Calculated properties

Compound  Space group  Case  Theory  Remark  E_vac − E_CBM [eV]
NaO2Br  P21/c  (010) face, 11.3-Å-thick slab  HISS  -  1.54
strontium orthosilicate  Fddd  (010) face, 10.2-Å-thick slab  HISS  -  1.78
BaCs2I4  C2/m  (010) face, 12.7-Å-thick slab  PBEsol  -  2.29
RuTaO4  I41md  (110) face, 9.6-Å-thick slab  HSE06  -  6.15
NiPtSb4  P2/m  (110) face, 6.3-Å-thick slab  r2SCAN  -  4.53
MoCu2Se4  -  two-dimensional (2D) nanosheet  HSE06  -  4.17
ordered MgS0.5Se0.5  Pmmn  (100) face, 5.6-Å-thick slab  TPSS  -  3.94
Sr2CaI6  -  neutral Sr vacancy in a sheet, 45-atom cell  LDA  -  6.31
Hg2CdS3  Imm2  (100) face, 10.4-Å-thick slab  r2SCAN  -  4.78
lanthanum orthoantimonate  I41/a  (001) face, 8.7-Å-thick slab  PBEsol  -  4.36
VNICl3  P-1  two-dimensional (2D) nanosheet, 1-layer  HISS  -  4.66
Cd3Mg2S4Se  Imm2  (010) face, 8.2-Å-thick slab  PBEsol  -  4.02
scandium(III) sulfide  Fddd  (010) face, 5.1-Å-thick slab  PBEsol  -  4.16
Y2ScN3  P-3m1  (11-20) surface, 5.0 Å film  r2SCAN+SOC  -  2.66
CsHSe  P21/m  (010) face, 11.1-Å-thick slab  LDA  -  2.00
ZnCd4S4Te  I-4m2  (100) face, 4.1-Å-thick slab  HSE06  -  3.37
ytterbium fluoride  -  thin film exposing the (010) face, slab thickness of about 10 Å  N12  4f levels left out  2.11
BiPbCsCl6  P312  (11-20) face, 14.6-Å-thick slab  optPBE-vdW  -  3.51
Sn2Pb2SeTe3  C2/m  (010) face, 11.1-Å-thick slab  HISS  -  4.25
Pb2CsCl5  Immm  (100) face, 10.8-Å-thick slab  HLE16  -  3.49
Sc3In2Te6  C2/m  (110) surface, 11.9 Å film  r2SCAN  -  4.66
Bi2S2Se  Immm  (010) face, 8.3-Å-thick slab  TM  -  4.47
Ga2In2N3As  R3m  (11-20) face, 3.5-Å-thick slab  r2SCAN+D3(BJ)-ATM  -  3.69
SnZrS2Se2  Cm  two-dimensional (2D) nanosheet, 1-layer  r2SCAN+D3(BJ)  doubtful  6.23